Computed values

At the r2SCAN+U level, a CoF₆Pt(011̄2) slab (space group R3̄, No. 148) (top layer F, then 2 F) shows a magnetic moment within the atomic spheres of the uppermost Co atoms of 2.60 μB. At the r2SCAN level, a Fe₆ScSn₆(101̄1) slab (space group P6/mmm, No. 191) (top layer 2 Sn, then 3 Fe) shows a magnetic moment within the atomic spheres of the uppermost Fe atoms of 2.88 μB. At the r2SCAN level, the (110) surface of GdCu2O4 (space group C2/c) (ending in half a plane of Cu over GdO) shows a magnetic moment within the atomic spheres of the uppermost Gd atoms of 6.76 μB and a magnetic moment within the atomic spheres of the uppermost Cu atoms of 0.28 μB. At the r2SCAN+U level, a MnO₆Se₂Sr(0 0 1) slab (space group P2₁/c, No. 14) (top layer MnSeO, then half a plane of O, half a plane of O and O) shows a magnetic moment within the atomic spheres of the uppermost Mn atoms of 4.08 μB. At the r2SCAN+U level, a BaO₈V₃(0 0 1) slab (space group P2₁/m, No. 11) (top layer O, then Ba) shows a magnetic moment within the atomic spheres of the uppermost V atoms of 0.67 μB. According to r2SCAN+rVV10, a Fe₂Te₂Y₅(0 1 0) slab (space group Cmcm, No. 63) (top layer 2 Y, then Fe) has a magnetic moment within the atomic spheres of the uppermost Fe atoms of 2.39 μB. According to r2SCAN, a GdOSn(1 0 0) slab (space group P4/nmm, No. 129) (top layer half a plane of GdOSn, then GdOSn) has a magnetic moment within the atomic spheres of the uppermost Gd atoms of 6.81 μB. At the r2SCAN level, a BCo₆Si₂(0001) slab (space group P6̄2m, No. 189) (top layer half a plane of Co₃B, then Co₃Si₂) shows a magnetic moment within the atomic spheres of the uppermost Co atoms of 1.63 μB. According to r2SCAN, a CrPd₆Sc(1 1 2) slab (space group P4/mmm, No. 123) (top layer CrPd6Sc, then CrPd6Sc) has a magnetic moment within the atomic spheres of the uppermost Cr atoms of 3.70 μB. At the r2SCAN+U+rVV10 level, a Br₅CoCs₃(1 0 0) slab (space group I4/mcm, No. 140) (top layer Cs, then 2 Br) shows a magnetic moment within the atomic spheres of the uppermost Co atoms of 2.59 μB. At the r2SCAN level, a HfMn₂(0001) slab (space group P6₃/mmc, No. 194) (top layer half a plane of Mn, then Hf) shows a magnetic moment within the atomic spheres of the uppermost Mn atoms of 3.94 μB. At the r2SCAN+U level, a F₄InV(1 0 0) slab (space group C2/c, No. 15) (top layer half a plane of In, then F) shows a magnetic moment within the atomic spheres of the uppermost V atoms of 1.50 μB. At the r2SCAN level, a L21 Co₂GaTi(1 1 0) slab (top layer Co2GaTi, then Co2GaTi) shows a magnetic moment within the atomic spheres of the uppermost Co atoms of 1.38 μB. At the r2SCAN level, a FeNb₄Si(1 0 1) slab (space group P4/mcc, No. 124) (top layer 2 Nb, then FeSi) shows a magnetic moment within the atomic spheres of the uppermost Fe atoms of 2.55 μB. At the r2SCAN level, a Gd₈O₈Sn₃(2 0 5̄) slab (space group C2/m, No. 12) (top layer 2 O, then O) shows a magnetic moment within the atomic spheres of the uppermost Gd atoms of 6.84 μB. At the r2SCAN level, a GdPdSb(101̄0) slab (space group P6₃mc, No. 186) (top layer PdSb, then 2 Gd) shows a magnetic moment within the atomic spheres of the uppermost Gd atoms of 7.06 μB.